Calculated properties

Crystal & Case & Functional & Remark & NQCC C_Q for ¹⁷O [MHz] \\
\hline
InGaZnO4 (amorphous) & O atom (bonded to 3 In and 1 Ga; 2.97 Å from the defect) at an O vacancy holding one H (charge +1; as H on metal; the missing O was bonded to 3 In and 1 Zn; nearest metals Zn at 2.1 Å, In at 2.1 Å, In at 2.6 Å, In at 2.8 Å and Ga at 3.0 Å) & LAK on r²SCAN geometries & such values missed their lab check; a learned potential made the glass; the structure isn't a minimum in HSE06 & 2.94 \\